When interstitial Ga in amorphous TaC (relaxed from the largest voids, mean over sites) is calculated with r²SCAN (remark: a learned potential made the glass), the Bader charge of Ga (at rest) is 0.33 e, the Bader volume of Ga (at rest) is 13.7 Å³, the magnetic moment of Ga (at rest) is 0 μB and the distance from Ga to its nearest atom (at rest) is 2.10 Å.

When Ga on In's site next to Si on In's site in bixbyite In2O3 (Ia-3) (charge +1, on the In site with 6 O at 2.13 to 2.23 Å, atom: Ga with 5 O at 1.91 to 2.18 Å, part of the defect) is calculated with r²SCAN, the Bader charge of Ga (ground state) is 1.94 e.

We ran r²SCAN on Ga_Ti in a-Ti$_{35}$Al$_{15}$N$_{50}$ (mean over sites) (remark: a learned potential made the glass) and found that its Bader charge of Ga is 1.02 e, its Bader volume of Ga is 12.4 Å³, its magnetic moment of Ga is 0 μB and its distance from Ga to its nearest atom is 1.97 Å.

We ran r2SCAN on r2SCAN+rVV10 geometries on a Ga atom (in C6H18ClGaSbSi2; bonded to Cl and Sb, and to 2 O of the surface) of the adsorbed product of the step O-GaCl2* + Sb(SiMe3)3 → O-GaCl(Sb(SiMe3)2)* + SiMe3Cl (earlier: GaCl3 monomer binds at O-H and loses Cl as HCl) on α-cristobalite SiO2(101) with 4.9 single silanols per nm² (coverage 0.61 per nm²) (remark: the product may have lower forms) and found that its Bader charge of Ga (ground state) is 1.28 e.

We ran r²SCAN on vacancy-assisted Ga migration in hexagonal WC (P$\bar{6}$m2) (on W's site, paired with a vacancy of W) and found that its Bader charge of Ga (in the lowest state) is 1.15 e, its magnetic moment of Ga (in the lowest state) is 0 μB, its relaxation volume (in the lowest state) is -1.6 Å³, its shortest Ga-C distance (in the lowest state) is 2.22 Å and its shortest Ga-W distance (in the lowest state) is 2.75 Å.

We ran r²SCAN on Mg on Ga's site next to a vacancy of P in zinc-blende GaP (F-43m) (charge -2, atom: Ga with 3 P at 2.43 to 2.52 Å and 1 Mg at 2.87 Å, 2.0 Å from the defect) and found that its Bader charge of Ga (ground state) is 0.15 e and its change in the Bader charge of Ga (from the perfect crystal) is -0.65 e.

When the Ga-Al pair ($\mathrm{Ga_{Zr}}$–$\mathrm{Al_{Zr}}$) in baddeleyite (ZrO$_2$) (charge -2, atom: Ga with 5 O at 1.92 to 2.06 Å, part of the defect) is calculated with r²SCAN, the Bader charge of Ga (ground state) is 1.96 e.

We ran r²SCAN on the S-Mg pair ($\mathrm{S_{O}}$–$\mathrm{Mg_{Ga}}$) in β-Ga$_2$O$_3$ (C2/m) (charge +3, on the O site with 3 Ga at 1.84 to 1.94 Å and the Ga site with 6 O at 1.94 to 2.07 Å) and found that its Bader charge of Ga (one atom 2.9 Å from the defect's centre) is 1.81 e, its Bader charge of O (mean over 2 atoms 3.1 Å from the defect's centre) is -1.29 e, its Bader charge of Ga (one atom 3.1 Å from the defect's centre) is 1.90 e, its Bader charge of O (one atom 3.3 Å from the defect's centre, the lower in value of 2 sorts there) is -1.36 e, its Bader charge of O (one atom 3.3 Å from the defect's centre, the higher in value of 2 sorts there) is -1.29 e and its Bader charge of Ga (one atom 3.3 Å from the defect's centre) is 1.92 e.

When vacancy-assisted Ga migration in cubic RhAl (Pm$\bar{3}$m) (on Rh's site, paired with a vacancy of Rh) is calculated with r²SCAN, the Bader charge of Ga (at the transition state) is -0.85 e, the magnetic moment of Ga (at the transition state) is 0 μB, the relaxation volume (at the transition state) is 7.0 Å³, the shortest Ga-Al distance (at the transition state) is 2.62 Å and the shortest Ga-Rh distance (at the transition state) is 2.85 Å.